Simulation summary

orthorhombic GaZn₅Sr₆ (Cmmm, no. 65); DFT (r2SCAN); formation energy per atom -0.21 eV per atom